Simulation summary

According to r2SCAN ΔSCF on r2SCAN+rVV10 geometries, a surface Zn atom (bonded to 3 O, and to N of the adsorbate; 1.1 Å below the adsorbate-free surface's top heavy atom; one of 2 alike) beside the adsorbed product of the step O-H* + ZrCp(NMe2)3 → O-Zr(C5H5)(NMe2)2* + HNMe2 on (0001)-oriented wurtzite-phase ZnO, surface-hydroxylated to 5.6 bridging OH groups/nm² (adsorption density 0.92 nm⁻²) (remark: its lab check passed, but had no case like this; the slab has an unscreened polarization field; the slab's own field lowers the top's lines by roughly 0.2 eV against the substrate's; its calibration, in a metal, may not carry over; the product may have lower forms) has a Zn 2p3/2 core ionization energy (relative to the vacuum level of the surface with no adsorbate, calibrated using one experimental peak) of 1024.11 eV.